Calculated properties

Li2PdI6 (space group P-31m); r²SCAN+rVV10; theoretical Eg (monolayer): 0.91 eV; theoretical Eg,dir (monolayer): 1.05 eV; theoretical energy gap of an isolated layer including spin–orbit effects: 0.61 eV
ordered CdTe0.2S0.8 (space group I-4m2), substitutional Cr impurity at the Cd site (CrCd), site 2a at 0 0 0; r²SCAN+rVV10 with HSE06 band edges; zero-phonon energy for electron capture at a centre of charge +1: 0.98 eV; reorganization energy for electron capture by the q = +1 defect: 0.39 eV; ⟨ħω⟩ (e⁻ capture, initial q = +1): 33 meV; HR factor S, lower limit (e⁻ capture, charge state +1): 12.0; classical electron capture barrier ΔEb (initial charge +1): 0.22 eV; PL band maximum ħω_max for radiative capture of a CBM electron in charge state +1: 0.59 eV
ordered Hg0.125Cd0.875Te (space group F-43m); r²SCAN+rVV10 with HSE06 band edges; Fermi-level limit for hole doping measured upward from the top of the valence band: -0.11 eV; n-type doping limit below the CBM: -0.09 eV
Ti0.25Cr0.75Rh3 (space group Pm-3m), substitutionally disordered alloy; r2SCAN meta-GGA; average sphere-integrated spin moment magnitude per Cr atom: 2.82 μ_B; average sphere-integrated spin moment magnitude per Ti atom: 0.25 μ_B
ScPd2Ga (space group Fm-3m), dilute Ba solute; r2SCAN meta-GGA (remark: it replaces Sc; with a chemical potential of -1.38 eV for the replaced atom); dissolution energy from the elemental solute: 1.81 eV
Cr2SnTeO8 (space group Cmmm), (010) surface, 2 O termination above Cr2SnTeO4; r²SCAN+U; theoretical energy gap at the surface: 1.44 eV
La2O2Te (space group I4/mmm), F on Te's site; r²SCAN with HSE06 band edges; E(+1/0) - E_VBM: 2.29 eV; E_CBM - E(+1/0): 0.49 eV
ZrMo2O8 (zirconium(IV) molybdate) (space group C2/m), neutral Mo vacancy (VMo), Mo-rich; r²SCAN+rVV10; defect formation energy: 12.07 eV